{"formula": "MgGeTi2O6", "sg": "R3", "xc": "MACE-MPA-0 (machine-learned potential)", "ΔE_f [eV per atom]": -2.68}